Q: What does r²SCAN+rVV10 give for Al2TeS2 (I41md)?
A: The average volume per atom is 25 Å³ per atom.

Q: What does DFT (r2SCAN) give for ScPt<sub>2</sub>Cd (Fm-3m, No. 225)?
A: The E<sub>form</sub> is -0.9 eV/atom.

Q: What does HSE06+D3 give for TlSbS<sub>2</sub> (C2/c, No. 15)?
A: The theoretical smallest direct gap is 1.48 eV, the density ρ is 6.23 g/cm3 and the E<sub>compound</sub> − E<sub>competing</sub> phases is 23 meV/atom.
Measurements on TlSbS2 (P-1) find a smallest direct gap of 1.69 eV (300 K, reflectivity). Measurements on TlSbS2 (weissbergite, P-1) find a density of 5.79 g/cm³.

Q: What does DFT-PBE give for Mg2MnCrTe4 (I-42m)?
A: The maximum local magnetic moment is 4.13 μB, the saturation magnetic polarisation J<sub>s</sub> is 0.00 T, the magnitude of the spin polarisation P at the Fermi energy is 0.0 % and the energy of the lowest non-ferromagnetic order relative to the ferromagnetic state is -17 meV per magnetic atom.

Q: What does DFT-PBE give for V<sub>5</sub>Ga<sub>4</sub> (P6<sub>3</sub>/mcm, No. 193)?
A: The average volume per atom is 14 Å³ per atom.

Task: estimate the r²SCAN+U result for KFeF<sub>3</sub> (Cmmm, No. 65).
Answer: E<sub>form</sub> -2.8 eV/atom

Q: What does G0W0@r²SCAN give for CrVO<sub>3</sub> (R3c, No. 161) (start: r²SCAN)?
A: The r2SCAN+G0W0 band gap is 1.48 eV, the smallest same-spin direct gap from G0W0 on top of r²SCAN is 1.50 eV, the spin splitting of the conduction band edge (r2SCAN+G0W0) is 0.00 eV and the valence band edge spin splitting (G0W0 on r2SCAN) is 0.00 eV.

Task: estimate the HSEsol result for Cs2SnF6 (P-3m1).
Answer: theoretical smallest direct gap 8.14 eV and density ρ 4.86 g/cm3

Task: estimate the DFT-PBE result for Ti<sub>2</sub>AsTe<sub>2</sub> (R-3m, No. 166).
Answer: average volume per atom 24 Å³ per atom

Task: estimate the r²SCAN+U result for LiNiVF<sub>7</sub> (C222<sub>1</sub>, No. 20) (element: Li).
Answer: mean binding energy of the Li 4.90 eV per atom, mean voltage for removing all the Li 4.90 V, swelling with the Li, against the emptied crystal 2.1 %, energy above rivals with all the Li removed 32 meV per atom and mean voltage of taking out all its Li 4.90 V

Q: What does hybrid DFT (HSE06) give for BaSrCrF<sub>6</sub> (Pmmm, No. 47)?
A: The E<sub>form</sub> is -3.5 eV/atom.

Task: estimate the r²SCAN+rVV10 result for Au<sub>4</sub>HgPbP<sub>4</sub> (P2<sub>1</sub>/m, No. 11).
Answer: density ρ 10.62 g/cm3, atomisation energy per atom 3.49 eV/atom and D(E<sub>F</sub>) 0.29 per eV per atom

Q: What does r²SCAN+U give for Li<sub>3</sub>Ni<sub>2</sub>RuO<sub>6</sub> (C2, No. 5)?
A: The maximum local magnetic moment is 1.68 μB and the energy of the lowest non-ferromagnetic order relative to the ferromagnetic state is -43 meV per magnetic atom.

Q: What does r²SCAN+rVV10 give for K2NiBr6 (Fm-3m)?
A: The density ρ is 4.08 g/cm3, the atomisation energy per atom is 2.83 eV/atom and the D(E<sub>F</sub>) is 0.093 per eV per atom.

Q: What does DFT (r2SCAN) give for Li10Cr2N7 (R-3)?
A: The E<sub>form</sub> is -0.7 eV/atom.

Q: What does G0W0 with spin-orbit coupling give for Cs<sub>2</sub>Pt<sub>3</sub>S<sub>4</sub> (Fmmm, No. 69)?
A: The theoretical VBM–CBM gap is 2.7 eV.

Q: What does r²SCAN+U give for K<sub>2</sub>CoGeO<sub>4</sub> (I-4, No. 82)?
A: The density ρ is 3.75 g/cm3 and the E<sub>compound</sub> − E<sub>competing</sub> phases is -34 meV/atom.

Task: estimate the r²SCAN+U result for La<sub>2</sub>CrO<sub>2</sub>Br<sub>4</sub> (P-1, No. 2).
Answer: maximum local magnetic moment 3.04 μB, saturation magnetic polarisation J<sub>s</sub> 0.00 T and energy of the lowest non-ferromagnetic order relative to the ferromagnetic state -3 meV per magnetic atom

Q: What does r²SCAN+rVV10 give for Li<sub>3</sub>GdCl<sub>6</sub> (C2, No. 5) (remark: the magnetic order is undecided)?
A: The maximum local magnetic moment is 6.94 μB, the saturation magnetic polarisation J<sub>s</sub> is 0.37 T and the energy of the lowest non-ferromagnetic order relative to the ferromagnetic state is 0.0 meV per magnetic atom.

Q: What does DFT (r2SCAN) give for TlPd<sub>2</sub>Te<sub>3</sub> (R-3m, No. 166)?
A: The average volume per atom is 29 Å³ per atom.

Task: estimate the r²SCAN+rVV10 result for CdSbS<sub>2</sub>Cl (Pnma, No. 62).
Answer: theoretical smallest direct gap 2.05 eV

Task: estimate the DFT (r2SCAN) result for Mn<sub>2</sub>GeN<sub>3</sub> (Cmc2<sub>1</sub>, No. 36).
Answer: theoretical VBM–CBM gap 0.0 eV

Q: What does hybrid DFT (HSE06) give for CsBiMgF<sub>6</sub> (F-43m, No. 216)?
A: The theoretical smallest direct gap is 6.97 eV, the density ρ is 4.94 g/cm3 and the E<sub>compound</sub> − E<sub>competing</sub> phases is 65 meV/atom.

Q: What does DFT-PBE give for CrRuAs (P-62m)?
A: The maximum local magnetic moment is 2.86 μB, the saturation magnetic polarisation J<sub>s</sub> is 0.00 T, the magnitude of the spin polarisation P at the Fermi energy is 0.0 % and the energy of the lowest non-ferromagnetic order relative to the ferromagnetic state is -91 meV per magnetic atom.